Relaxed structures from a DFT study of interstitial H near the interface of Al2O3 on In-terminated InP(001)

They can include metastable forms and reference structures, such as a clean host or a free molecule. Learned potentials proposed many of the starting structures, and made any amorphous part.

A periodic cell (Al58H3In56O98P48, charge +1), relaxed in r2SCAN:
263
Lattice="11.8136 0 0 0 11.8136 0 0.3338 0.4991 31.6408" pbc="T T T"
In 0.519 0.13 0.05
In 11.143 6.011 0.001
In 8.957 2.981 0.088
O 7.904 10.848 0.066
In 2.716 3.3 0.174
In 6.103 0.074 0.394
H 1.172 7.068 0.824
In 8.891 9.2 0.855
In 3.086 9.238 1.034
P 4.526 4.713 1.516
P 7.429 1.781 1.705
P 1.553 1.711 1.803
P 10.22 4.566 1.769
P 7.29 7.486 1.761
P 10.613 10.77 1.789
P 1.587 7.587 2.092
P 4.661 10.748 2.104
In 5.914 3.277 3.149
In 8.984 0.307 3.195
In 0.061 3.176 3.219
In 3.23 6 3.291
In 8.82 6.132 3.278
In 2.993 0.382 3.408
In 6.022 9.012 3.402
In 11.778 9.229 3.373
P 10.385 1.772 4.747
P 1.581 4.634 4.691
P 7.387 4.648 4.749
P 10.374 7.592 4.719
P 7.545 10.589 4.705
P 4.564 1.808 4.767
P 4.473 7.608 4.82
P 1.576 10.589 4.798
In 6.025 0.241 6.189
In 11.865 0.272 6.224
In 8.903 3.211 6.236
In 0.102 6.138 6.176
In 8.952 9.102 6.235
In 3.027 3.207 6.253
In 5.982 6.138 6.274
In 3.015 9.112 6.294
P 1.548 1.723 7.698
P 7.459 1.713 7.706
P 4.491 4.676 7.725
P 10.418 4.686 7.666
P 1.528 7.615 7.702
P 7.462 7.642 7.701
P 4.531 10.603 7.688
P 10.415 10.585 7.694
In 3.03 0.246 9.176
In 8.939 0.238 9.184
In 5.978 3.195 9.184
In 11.876 3.201 9.17
In 3.015 6.152 9.188
In 8.954 6.164 9.164
In 5.978 9.112 9.185
In 11.871 9.102 9.181
P 4.495 1.729 10.647
P 10.42 1.713 10.649
P 1.52 4.695 10.643
P 7.468 4.692 10.626
P 4.512 7.609 10.644
P 1.529 10.59 10.635
P 10.416 7.62 10.662
P 7.461 10.576 10.65
In 6.003 0.272 12.114
In 3.001 3.218 12.098
In 8.95 3.223 12.099
In 6.006 6.152 12.144
In 2.983 9.068 12.071
In 8.924 9.086 12.128
In 11.875 0.232 12.163
In 11.877 6.146 12.17
P 4.482 10.548 13.468
P 1.513 1.787 13.586
P 7.478 1.776 13.566
P 10.411 4.649 13.637
P 4.498 4.663 13.576
P 1.532 7.647 13.627
P 7.509 7.59 13.642
P 10.364 10.559 13.618
In 3.046 0.25 14.899
In 3.017 6.124 15.047
In 6.001 9.174 14.966
In 8.928 0.304 15.069
In 5.954 3.183 15.07
In 11.777 9.033 15.124
In 11.849 3.191 15.181
In 8.963 6.08 15.176
P 4.645 1.474 16.437
P 4.62 7.59 16.434
P 1.427 10.742 16.357
P 7.291 10.771 16.459
P 7.439 4.574 16.634
P 1.574 4.703 16.581
P 10.414 1.646 16.662
P 10.501 7.452 16.738
In 2.979 9.12 17.445
In 8.825 9.122 17.538
In 3.04 2.927 17.638
In 6.328 6.431 17.951
In 0.336 0.411 18.177
In 8.843 2.985 18.169
O 1.485 7.955 18.342
In 6.031 0.345 18.446
In 0.484 6.16 18.451
O 7.293 8.111 18.587
O 1.496 2.023 18.764
O 7.762 1.399 19.132
O 4.422 3.308 19.138
H 9.6 4.065 19.289
O 2.641 10.156 19.296
O 8.592 10.246 19.351
O 4.288 0.673 19.74
O 3.329 5.976 19.65
Al 1.28 8.999 19.729
O 5.598 10.24 19.787
O 0.668 4.588 19.896
Al 7.108 9.297 19.902
Al 4.558 4.816 19.977
O 6.033 5.821 19.951
O 11.379 9.332 19.963
O 11.518 11.776 20.101
Al 1.084 2.908 20.219
Al 10.068 10.657 20.312
Al 3.943 10.839 20.308
O 11.7 6.941 20.615
Al 4.339 2.223 20.723
Al 7.921 1.41 20.941
O 11.369 2.459 20.984
O 6.208 2.165 21.108
Al 3.036 6.795 21.125
O 2.228 8.321 21.08
O 2.555 2.918 21.21
O 9.488 0.449 21.323
Al 0.398 5.486 21.382
O 7.112 8.233 21.367
Al 6.154 6.712 21.52
Al 10.922 8.332 21.477
O 4.709 4.009 21.567
O 9.532 9.552 21.602
O 8.484 3.053 21.681
Al 11.331 0.794 21.787
O 3.147 10.634 21.977
Al 10.211 3.248 22.108
Al 6.644 3.668 22.102
O 2.064 5.636 22.124
O 4.489 6.895 22.123
O 7.254 11.942 22.121
O 4.225 1.166 22.327
O 10.871 4.877 22.379
O 1.198 0.89 22.536
O 6.869 5.432 22.534
Al 3.02 4.058 22.57
O 9.809 7.38 22.608
Al 2.12 9.242 22.609
Al 8.421 8.567 22.66
O 0.297 9.056 22.655
Al 5.901 1.062 22.787
Al 8.899 11.511 22.992
Al 2.813 12.12 22.98
O 10.794 11.47 23.215
O 10.922 2.29 23.427
O 6.436 2.672 23.556
Al 10.186 6.01 23.618
O 1.559 3.71 23.746
O 2.836 8.086 23.776
O 8.484 9.98 23.846
Al 0.982 2.027 23.936
O 4.096 4.724 23.858
Al 3.767 6.542 23.946
O 7.548 7.701 24.002
Al 11.726 10.218 23.958
O 8.748 1.11 24.14
Al 7.164 6.01 24.227
O 1.739 10.319 24.228
O 8.873 5.189 24.433
O 2.738 1.21 24.532
O 6.074 0.429 24.57
O 11.665 6.354 24.56
Al 7.248 1.736 24.786
Al 1.123 5.091 24.842
O 5.261 6.824 24.843
Al 10.225 1.622 25.066
Al 2.349 8.957 25.24
Al 8.117 8.953 25.266
O 12.012 1.43 25.401
Al 4.983 4.533 25.369
O 6.721 4.753 25.404
O 2.56 5.933 25.373
O 10.944 9.557 25.39
O 6.307 9.559 25.57
O 9.387 7.593 25.728
Al 11.31 7.758 25.833
Al 8.444 4.118 25.876
Al 3.652 1.374 26.04
O 10.134 3.297 25.96
Al 5.358 8.152 26.022
Al 6.033 11.236 26.035
O 4.565 2.945 26.122
O 7.744 2.491 26.244
O 0.983 4.27 26.433
O 1.191 8.302 26.376
O 3.682 8.725 26.358
O 9.683 0.462 26.472
O 4.522 11.794 26.738
O 8.536 9.721 26.878
Al 10.215 10.514 26.852
Al 0.722 0.956 26.97
O 4.462 5.306 27
Al 2.583 5.064 27.111
O 11.042 6.51 27.14
Al 11.359 3.561 27.205
Al 9.279 6.63 27.194
O 6.506 7.455 27.236
O 12.028 11.158 27.212
O 2.357 1.418 27.294
O 8.601 5.034 27.419
O 6.894 12.068 27.398
Al 8.375 1.284 27.572
Al 2.563 8.061 27.735
Al 4.778 3.624 27.881
O 11.523 1.977 28.041
O 1.896 6.397 28.087
Al 7.605 8.848 28.22
Al 5.51 6.314 28.253
O 3.029 3.771 28.353
O 10.772 9.421 28.395
Al 12.05 6.105 28.477
Al 5.345 12.136 28.513
O 4.852 2.05 28.617
O 6.121 4.615 28.645
O 4.113 7.528 28.555
O 8.795 7.463 28.617
O 6.05 9.688 28.629
Al 0.387 10.339 28.734
O 8.52 2.664 28.767
O 11.611 4.415 28.79
Al 3.038 1.897 28.917
Al 7.853 4.253 28.886
O 1.97 9.495 28.853
O 9.192 12.106 29.008
O 3.647 11.92 29.335
Al 10.649 1.176 29.391
Al 9.954 8.396 29.621
Al 5.144 8.543 29.568
O 11.425 7.1 29.716
O 8.441 9.527 29.744
O 6.103 7.086 29.92
O 11.795 11.678 29.881
Al 2.986 10.474 29.97
Al 8.011 11.198 29.953
O 6.418 12.024 30.001
O 1.732 2.148 30.147
Al 0.528 3.458 30.116
O 8.143 4.847 30.593
O 10.894 2.443 30.701
O 4.153 9.36 30.728
H 4.276 3.075 30.811
O 1.182 4.724 31.17
O 10.283 8.332 31.398
O 2.113 10.817 31.457
In 6.789 6.203 31.626

A periodic cell (Al58H3In56O98P48, charge -1), relaxed in r2SCAN:
263
Lattice="11.8136 0 0 0 11.8136 0 0.3338 0.4991 31.6408" pbc="T T T"
In 0.502 0.123 0.063
O 7.991 10.909 0.055
In 2.846 3.229 0.211
In 9.18 3.255 0.166
In 6.204 0.19 0.394
In 9.058 9.313 0.867
In 3.108 9.261 1.059
H 1.176 7.148 1.439
P 4.6 4.737 1.558
P 10.606 4.865 1.558
P 7.59 1.887 1.678
P 7.473 7.517 1.698
P 1.606 1.688 1.836
P 10.729 10.825 1.933
P 4.755 10.786 2.06
P 1.863 7.78 2.56
In 0.093 3.293 3.097
In 6.048 3.312 3.145
In 9.069 0.413 3.232
In 9.039 6.073 3.152
In 6.156 9.044 3.319
In 3.091 0.401 3.406
In 3.418 6.026 3.434
In 0.105 9.323 3.562
P 1.667 4.637 4.703
P 7.529 4.715 4.731
P 10.434 7.62 4.744
P 7.629 10.636 4.701
P 4.664 1.847 4.768
P 10.512 1.867 4.762
P 4.707 7.663 4.892
P 1.7 10.719 4.943
In 6.107 0.274 6.179
In 3.117 3.233 6.248
In 8.996 3.263 6.224
In 0.194 6.168 6.152
In 9.028 9.141 6.228
In 0.136 0.389 6.275
In 6.169 6.173 6.309
In 3.146 9.133 6.292
P 7.544 1.754 7.709
P 4.596 4.717 7.72
P 10.507 4.731 7.69
P 1.623 7.645 7.701
P 4.627 10.642 7.722
P 10.495 10.635 7.702
P 1.646 1.798 7.768
P 7.585 7.695 7.771
In 3.109 0.273 9.188
In 9.007 0.27 9.179
In 6.052 3.221 9.176
In 0.134 3.258 9.197
In 3.1 6.174 9.171
In 9.06 6.195 9.193
In 0.137 9.133 9.157
In 6.058 9.146 9.205
P 7.536 4.72 10.637
P 1.591 10.616 10.646
P 10.481 1.746 10.664
P 4.567 1.764 10.668
P 1.598 4.744 10.671
P 4.575 7.636 10.657
P 10.507 7.664 10.69
P 7.534 10.615 10.677
In 6.059 0.296 12.123
In 3.057 3.239 12.103
In 9 3.243 12.103
In 6.061 6.169 12.141
In 3.031 9.082 12.069
In 8.983 9.109 12.134
In 11.924 0.251 12.159
In 0.129 6.176 12.186
P 4.526 10.566 13.472
P 1.556 1.809 13.594
P 7.524 1.802 13.585
P 4.546 4.688 13.591
P 10.455 4.674 13.646
P 10.412 10.584 13.635
P 7.555 7.611 13.65
P 1.583 7.676 13.654
In 3.076 0.256 14.893
In 6.029 9.179 14.965
In 8.956 0.313 15.075
In 5.987 3.197 15.075
In 3.051 6.133 15.056
In 11.805 9.043 15.136
In 11.872 3.198 15.18
In 8.998 6.096 15.179
P 4.661 1.49 16.437
P 4.64 7.604 16.449
P 1.455 10.756 16.363
P 7.307 10.78 16.458
P 7.47 4.585 16.639
P 1.593 4.712 16.583
P 10.433 1.658 16.671
P 10.526 7.462 16.752
In 2.99 9.126 17.459
In 8.83 9.12 17.535
In 3.027 2.915 17.632
In 6.333 6.418 17.957
In 0.332 0.396 18.183
In 8.852 2.985 18.177
O 1.486 7.963 18.34
In 6.018 0.344 18.438
In 0.52 6.149 18.47
O 7.298 8.105 18.577
O 1.486 2.014 18.764
O 7.75 1.4 19.115
O 4.391 3.31 19.138
H 9.591 4.063 19.308
O 2.618 10.162 19.305
O 8.566 10.251 19.34
O 4.265 0.667 19.724
O 3.263 5.961 19.658
Al 1.26 9.003 19.728
O 5.573 10.23 19.773
O 0.636 4.565 19.902
O 5.979 5.825 19.947
Al 7.088 9.29 19.889
O 11.352 9.312 19.945
Al 4.509 4.815 19.984
O 11.499 11.756 20.099
Al 1.055 2.887 20.222
Al 10.044 10.643 20.307
Al 3.924 10.837 20.314
O 11.676 6.915 20.605
Al 4.311 2.216 20.716
Al 7.891 1.399 20.924
O 11.332 2.438 20.969
O 6.177 2.158 21.081
Al 2.988 6.782 21.14
O 2.196 8.315 21.079
O 2.523 2.896 21.212
O 9.454 0.428 21.302
O 7.069 8.216 21.343
Al 0.354 5.46 21.39
Al 6.106 6.702 21.529
Al 10.887 8.303 21.461
O 4.667 3.993 21.567
O 9.494 9.512 21.569
O 8.45 3.034 21.666
Al 11.292 0.78 21.794
O 3.118 10.617 21.982
Al 10.174 3.222 22.101
Al 6.603 3.646 22.096
O 2.019 5.617 22.128
O 4.443 6.875 22.124
O 7.215 11.917 22.076
O 4.199 1.14 22.3
O 10.816 4.854 22.369
O 1.162 0.869 22.524
O 6.82 5.406 22.521
Al 2.97 4.035 22.581
O 9.768 7.346 22.587
Al 8.38 8.531 22.632
O 0.256 9.031 22.633
Al 2.078 9.228 22.617
Al 5.872 1.028 22.771
Al 8.854 11.485 22.971
Al 2.781 12.113 22.964
O 10.747 11.428 23.182
O 10.885 2.248 23.404
O 6.399 2.635 23.533
Al 10.121 5.981 23.62
O 1.499 3.688 23.735
O 2.774 8.06 23.778
O 8.416 9.947 23.8
Al 0.949 1.995 23.942
O 4.036 4.693 23.871
Al 11.669 10.18 23.945
Al 3.686 6.507 23.978
O 7.484 7.659 23.953
O 8.711 1.09 24.099
Al 7.094 5.974 24.226
O 1.675 10.284 24.226
O 8.805 5.148 24.422
O 2.701 1.205 24.505
O 11.604 6.316 24.548
O 6.056 12.195 24.527
Al 7.211 1.699 24.766
O 5.19 6.797 24.843
Al 1.065 5.059 24.861
Al 10.175 1.597 25.065
Al 8.027 8.917 25.223
Al 2.258 8.916 25.252
O 10.864 9.513 25.349
O 11.962 1.369 25.38
Al 4.907 4.507 25.402
O 6.649 4.725 25.402
O 2.491 5.917 25.383
O 6.208 9.51 25.508
O 9.301 7.556 25.703
Al 11.222 7.714 25.841
Al 8.388 4.087 25.886
Al 3.606 1.331 26.033
O 10.094 3.273 25.951
Al 5.242 8.133 26.021
Al 5.985 11.193 26.001
O 4.518 2.901 26.12
O 7.701 2.455 26.213
O 9.615 0.426 26.426
O 0.945 4.2 26.421
O 1.092 8.255 26.369
O 3.574 8.683 26.376
O 4.465 11.731 26.665
O 8.414 9.724 26.8
Al 10.132 10.479 26.81
Al 0.656 0.897 26.965
O 4.364 5.256 27.023
O 10.946 6.423 27.105
Al 11.316 3.52 27.221
Al 2.481 5.012 27.187
Al 9.186 6.607 27.192
O 6.356 7.447 27.236
O 11.956 11.105 27.208
O 2.301 1.346 27.261
O 8.516 5.008 27.421
O 6.844 12.02 27.364
Al 8.322 1.247 27.561
Al 2.434 8.006 27.76
Al 4.713 3.541 27.906
O 11.455 1.921 28.011
O 1.725 6.359 28.122
Al 7.443 8.881 28.148
Al 5.412 6.273 28.27
O 10.642 9.377 28.269
O 2.97 3.688 28.373
Al 11.856 6.066 28.546
O 8.609 7.501 28.526
O 5.834 9.718 28.528
Al 5.314 11.976 28.522
O 4.797 1.931 28.582
O 3.987 7.465 28.567
O 8.448 2.635 28.719
O 6.045 4.569 28.653
O 11.624 4.334 28.799
Al 12.047 10.293 28.758
Al 3.003 1.742 28.896
Al 7.791 4.215 28.912
O 1.824 9.43 28.875
O 9.172 12.094 28.976
O 3.599 11.782 29.282
Al 10.617 1.178 29.42
Al 9.792 8.416 29.536
Al 5.031 8.52 29.535
O 10.945 6.936 29.691
O 8.246 9.534 29.655
O 6.018 7.083 29.903
O 11.721 11.644 29.894
Al 2.875 10.393 29.985
Al 8.019 11.212 29.973
O 6.408 11.984 30.015
O 1.714 1.971 30.103
Al 0.626 3.393 30.117
O 8.101 4.83 30.594
O 10.926 2.442 30.708
O 4.067 9.301 30.731
H 4.433 2.871 30.97
O 1.424 4.536 31.132
O 10.501 8.915 31.087
In 12.14 7.38 31.388
O 2.087 10.799 31.495
In 6.807 6.245 31.611

A periodic cell (Al58H3In56O98P48, charge -1), relaxed in r2SCAN:
263
Lattice="11.8136 0 0 0 11.8136 0 0.3338 0.4991 31.6408" pbc="T T T"
In 0.479 0.104 0.063
In 9.032 3.156 0.122
O 7.916 10.863 0.084
In 6.066 0.092 0.466
In 2.99 3.123 0.51
In 0.342 5.705 0.539
In 8.971 9.204 0.884
In 2.987 9.083 1.022
P 4.46 4.887 1.645
P 7.464 1.83 1.69
P 10.331 4.571 1.839
P 7.301 7.563 1.762
P 1.497 1.624 1.904
P 10.654 10.759 1.865
P 1.458 7.433 2.02
P 4.586 10.643 2.076
In 5.9 3.362 3.088
In 8.945 0.301 3.199
In 8.832 6.176 3.224
In 11.834 3.121 3.335
In 3.001 0.302 3.441
In 3.054 5.99 3.412
In 6.096 9.048 3.417
In 11.842 9.127 3.378
P 4.562 1.822 4.747
P 7.412 4.666 4.735
P 10.348 1.705 4.826
P 4.481 7.616 4.817
P 10.351 7.597 4.771
P 7.511 10.657 4.796
P 1.476 4.605 4.855
P 1.57 10.544 4.855
In 5.988 0.3 6.224
In 8.877 3.216 6.239
In 5.978 6.142 6.241
In 8.925 9.118 6.243
In 11.86 0.228 6.257
In 3.029 3.181 6.266
In 11.838 6.143 6.257
In 3.045 9.081 6.31
P 1.539 1.705 7.735
P 4.496 4.675 7.736
P 10.36 4.675 7.742
P 1.52 7.616 7.744
P 7.443 7.639 7.724
P 4.516 10.616 7.728
P 10.397 10.568 7.748
P 7.438 1.744 7.762
In 3.013 0.239 9.202
In 8.923 0.247 9.193
In 5.964 3.22 9.215
In 11.864 3.193 9.177
In 3.011 6.142 9.184
In 8.91 6.17 9.197
In 5.968 9.116 9.186
In 11.867 9.097 9.207
P 4.481 1.735 10.677
P 10.407 1.713 10.68
P 1.512 4.692 10.661
P 7.442 4.704 10.688
P 4.5 7.61 10.664
P 10.4 7.618 10.693
P 1.512 10.59 10.68
P 7.449 10.578 10.675
In 5.993 0.277 12.119
In 2.989 3.221 12.108
In 8.942 3.227 12.111
In 2.973 9.064 12.079
In 8.915 9.092 12.137
In 11.858 0.236 12.18
In 11.868 6.144 12.173
In 5.983 6.169 12.17
P 4.471 10.55 13.483
P 1.502 1.794 13.608
P 7.469 1.78 13.585
P 4.479 4.669 13.602
P 1.521 7.647 13.646
P 10.349 10.563 13.646
P 10.404 4.653 13.658
P 7.502 7.601 13.668
In 3.037 0.255 14.9
In 5.993 9.184 14.97
In 8.918 0.314 15.08
In 5.944 3.189 15.072
In 3 6.127 15.058
In 11.768 9.034 15.13
In 11.842 3.197 15.188
In 8.957 6.087 15.181
P 4.637 1.48 16.442
P 4.614 7.595 16.439
P 1.416 10.75 16.365
P 7.28 10.779 16.47
P 7.43 4.581 16.641
P 1.56 4.71 16.598
P 10.408 1.655 16.675
P 10.495 7.455 16.753
In 2.979 9.132 17.435
In 8.82 9.13 17.532
In 3.029 2.933 17.633
In 6.322 6.442 17.947
In 0.329 0.421 18.179
In 8.845 3.008 18.169
O 1.494 7.961 18.342
In 6.034 0.359 18.439
In 0.477 6.171 18.46
O 7.295 8.117 18.59
O 1.499 2.023 18.775
O 7.77 1.411 19.12
O 4.407 3.317 19.137
H 9.603 4.092 19.286
O 2.654 10.164 19.294
O 8.596 10.258 19.345
O 4.291 0.679 19.733
O 3.314 5.981 19.652
Al 1.294 9.014 19.721
O 5.603 10.243 19.799
O 0.671 4.59 19.904
O 6.019 5.829 19.943
Al 7.115 9.305 19.903
Al 4.546 4.823 19.977
O 11.394 9.336 19.955
O 11.525 11.78 20.105
Al 1.082 2.911 20.226
Al 10.077 10.658 20.307
Al 3.953 10.846 20.31
O 11.697 6.933 20.607
Al 4.338 2.231 20.717
Al 7.928 1.42 20.927
O 11.359 2.469 20.976
O 6.211 2.177 21.084
Al 3.031 6.802 21.127
O 2.226 8.328 21.076
O 2.549 2.924 21.222
O 9.488 0.446 21.31
Al 0.403 5.487 21.388
O 7.117 8.229 21.361
Al 6.141 6.718 21.512
Al 10.934 8.328 21.467
O 4.703 4.012 21.564
O 9.535 9.523 21.568
O 8.491 3.063 21.666
Al 11.326 0.806 21.793
O 3.15 10.636 21.977
Al 10.215 3.267 22.113
Al 6.641 3.674 22.085
O 2.064 5.644 22.131
O 4.483 6.906 22.116
O 7.255 11.947 22.091
O 4.23 1.164 22.305
O 10.893 4.89 22.408
O 1.198 0.895 22.524
O 6.859 5.436 22.512
Al 3.013 4.061 22.585
O 9.844 7.381 22.628
Al 8.438 8.55 22.64
O 0.298 9.051 22.645
Al 2.116 9.247 22.608
Al 5.905 1.063 22.767
Al 8.895 11.517 22.98
Al 2.814 12.13 22.969
O 10.789 11.453 23.189
O 10.93 2.283 23.407
O 6.437 2.672 23.528
Al 10.202 6.022 23.665
O 1.553 3.718 23.766
O 2.809 8.08 23.774
O 8.48 9.97 23.807
Al 0.999 2.023 23.942
O 4.091 4.724 23.863
Al 3.734 6.532 23.963
O 7.571 7.679 23.986
Al 11.713 10.206 23.951
O 8.761 1.123 24.11
Al 7.159 5.995 24.208
O 1.724 10.321 24.217
O 8.861 5.158 24.369
O 6.095 0.423 24.524
O 2.742 1.235 24.506
O 11.635 6.314 24.694
Al 7.254 1.74 24.754
O 5.241 6.829 24.821
Al 1.127 5.07 24.911
Al 10.238 1.648 25.059
Al 8.104 8.938 25.226
Al 2.317 8.961 25.239
O 12.015 1.399 25.38
Al 4.973 4.549 25.393
O 6.718 4.759 25.391
O 2.565 5.931 25.4
O 10.929 9.546 25.378
O 6.274 9.552 25.504
O 9.416 7.55 25.748
Al 8.476 4.125 25.832
O 10.183 3.324 25.947
Al 11.302 7.757 25.942
Al 3.647 1.388 26.033
Al 5.295 8.169 25.986
Al 6.012 11.232 25.988
O 4.576 2.945 26.109
O 7.769 2.497 26.194
O 3.642 8.739 26.344
O 9.682 0.456 26.419
O 1.174 8.303 26.381
O 0.993 4.26 26.488
O 4.497 11.779 26.658
O 8.478 9.748 26.793
Al 10.198 10.534 26.795
Al 0.711 0.968 26.974
O 4.469 5.291 27.029
Al 2.579 5.054 27.203
O 6.444 7.498 27.18
O 12.022 11.163 27.197
O 2.35 1.431 27.269
Al 11.355 3.6 27.283
O 8.663 5.063 27.339
Al 9.268 6.688 27.275
O 6.887 12.047 27.351
Al 8.388 1.236 27.508
O 11.031 6.703 27.46
Al 2.527 8.06 27.745
Al 4.817 3.579 27.899
O 11.518 1.992 28.031
O 1.853 6.404 28.124
Al 7.357 8.949 28.061
Al 5.535 6.307 28.264
O 10.675 9.488 28.315
O 3.074 3.75 28.401
O 4.069 7.496 28.519
O 5.758 9.776 28.456
Al 5.316 12.001 28.503
O 4.851 1.97 28.569
O 8.703 2.618 28.606
O 6.22 4.566 28.589
O 8.634 7.604 28.566
Al 0.314 10.373 28.749
Al 7.99 4.187 28.779
Al 12.068 6.16 28.761
Al 3.057 1.827 28.913
O 11.716 4.426 28.889
O 1.882 9.479 28.856
O 9.188 12.094 28.988
O 3.612 11.848 29.275
Al 10.593 1.265 29.397
Al 5.074 8.533 29.531
Al 9.549 8.785 29.467
O 8.07 9.699 29.568
O 6.112 7.13 29.831
O 11.723 11.706 29.871
Al 2.931 10.442 29.975
Al 7.964 11.356 29.998
O 6.362 12.074 30.028
O 1.771 2.037 30.133
Al 0.653 3.398 30.184
O 8.611 4.843 30.265
O 11.891 6.955 30.309
H 11.21 7.725 30.642
O 10.96 2.457 30.739
O 4.098 9.325 30.708
O 10.294 8.642 30.999
H 4.428 2.644 31.179
O 1.51 4.523 31.256
In 7.031 6.04 31.486
O 2.077 10.793 31.459
